Simulation summary

Formula & Space group & Functional & Result \\
\hline
Na2PtBr6 & R-3 & r²SCAN+rVV10 & in-plane electron effective mass m*_ab 2.4 m_e; electron effective mass along the c axis 1.2 m_e \\
Sn2PtIr & Pmma & r2SCAN meta-GGA & elastic tensor component C44 29.9 GPa; elastic tensor component C55 81.3 GPa; elastic tensor component C66 86.1 GPa \\
LuB4 & P4/mbm & r2SCAN meta-GGA & electric field gradient V_zz at Lu -3.53 ×10²¹ V/m²; lutetium electric field gradient (EFG) asymmetry parameter 0.23; Lu quadrupolar coupling magnitude 298 MHz; highest Lu NQR frequency 63.6 MHz \\
ZrScSe3 & C2/m & r2SCAN meta-GGA & mean Bader effective charge Q_B of Sc 1.73 e; mean Bader effective charge Q_B of Zr 1.91 e; mean Bader effective charge Q_B of Se -1.21 e \\
SrGe & Pnma & r2SCAN meta-GGA & absorption cross section per particle volume (C_abs/V) for a small sphere immersed in water, 400 to 700 nm 11 μm²/μm³; absorption cross section per particle volume (C_abs/V) for a small sphere immersed in water, 700 to 1350 nm 4.6 μm²/μm³ \\
FePO4F & C2/c & r²SCAN+U & bare plasma frequency ω_pl 1.00 eV; RMS Fermi velocity 1.42 ×10⁵ m/s; interconnect figure of merit ρλ 84.8 ×10⁻¹⁶ Ω m²; smallest intraband plasma frequency 0.41 eV; largest principal plasma frequency 1.61 eV; figure of merit ρλ along the optimal transport axis 38.3 ×10⁻¹⁶ Ω m² \\
ZnPbP2O7 & P21/c & r2SCAN meta-GGA & ΔH_f -2.18 eV/atom \\
Sn2Ga2ZnAg7 & Cmmm & r2SCAN meta-GGA & ΔH_f 0.08 eV/atom \\